DFT results

Li5Nb5O18W (space group P3) by r²SCANh, of the electrons alone, at long wavelengths → birefringence 0.066, index of refraction (n) 2.175
O8TeTi3 (space group P2/c) by HSE06, of the electrons alone, at long wavelengths → birefringence 0.165, index of refraction (n) 2.390
GeS2 (space group C2/c) by r²SCAN, of the electrons alone, at long wavelengths → birefringence 0.179, index of refraction (n) 2.208; vs experiment: GeS2 (amorphous): refractive index 2.1635 (at 532 nm)
Gd3Y13O24 (space group P1) by HSE06, on the structure from r²SCAN, of the electrons alone, at long wavelengths → birefringence 0.001, index of refraction (n) 1.894
AlCa2NaSe4 (space group Pmn2_1) by r²SCAN, of the electrons alone, at long wavelengths → birefringence 0.093, index of refraction (n) 2.216
Li13I17 (space group Fmm2) by r²SCAN, of the electrons alone, at long wavelengths → birefringence 0.252, index of refraction (n) 2.009
CaNNbO2 (space group Pmc2_1) by r²SCAN, of the electrons alone, at long wavelengths → birefringence 0.323, index of refraction (n) 2.512
GaLiO6Ti2 (space group R3) by r²SCANh, of the electrons alone, at long wavelengths → birefringence 0.223, index of refraction (n) 2.151
O5V2 (space group Fdd2) by r²SCAN, of the electrons alone, at long wavelengths → birefringence 0.299, index of refraction (n) 1.821; vs experiment: O5V2 (Pmmn): refractive index 2.42
Lu3NaO12Rb4Ta2 (space group C2) by r²SCANh, of the electrons alone, at long wavelengths → birefringence 0.152, index of refraction (n) 1.775
ordered Ga0.5Al0.5Sb (space group P-4m2) by HSEsol, of the electrons alone, at long wavelengths → birefringence 0.002, index of refraction (n) 3.422
Be3HgTe4 (space group I-42m) by HSEsol, of the electrons alone, at long wavelengths → birefringence 0.066, index of refraction (n) 2.808
NaNbO2 (space group P6_3/mmc) by r²SCANh, of the electrons alone, at long wavelengths → birefringence 1.332, index of refraction (n) 2.755
orthorhombic FeGdO3 by HSE06, on the structure from r²SCAN+U, of the electrons alone, at long wavelengths → birefringence 0.041, index of refraction (n) 2.263
cubic NiO by HSE06, on the structure from r²SCAN+U, of the electrons alone, at long wavelengths → birefringence 0.000, index of refraction (n) 2.260; vs experiment: size of the birefringence 0.003 (at 590 nm, thin layer, single antiferromagnetic domain below Néel temperature, optic axis [111], approximate), refractive index 2.37 (293 K)
O4SnTi (space group Cmm2) by r²SCAN, of the electrons alone, at long wavelengths → birefringence 0.222, index of refraction (n) 2.250
AcAlN2 (space group P21/c) by HSE06, of the electrons alone, at long wavelengths → birefringence 0.039, index of refraction (n) 2.396
O3RaZr (space group Pm-3m) by r²SCAN, of the electrons alone, at long wavelengths → birefringence 0.000, index of refraction (n) 2.135
zinc-blende AsGa by HSEsol, of the electrons alone, at long wavelengths → birefringence 0.000, index of refraction (n) 3.293; vs experiment: refractive index 3.43 (at 1000 nm, wavelength approximate)
KO8Re2Tl (space group P1) by r²SCAN, of the electrons alone, at long wavelengths → birefringence 0.021, index of refraction (n) 1.737
O10Sn2Ti3 (space group Cmm2) by HSE06, of the electrons alone, at long wavelengths → birefringence 0.173, index of refraction (n) 2.240
GaAlO3 (space group Pna21) by r²SCAN, of the electrons alone, at long wavelengths → birefringence 0.013, index of refraction (n) 1.850
AlO6Ta2 (space group P4_2/mnm) by HSE06, on the structure from r²SCAN, of the electrons alone, at long wavelengths → birefringence 0.819, index of refraction (n) 2.428
In3S4Se2Tl3 (space group C2/m) by r²SCAN, of the electrons alone, at long wavelengths → birefringence 0.402, index of refraction (n) 3.079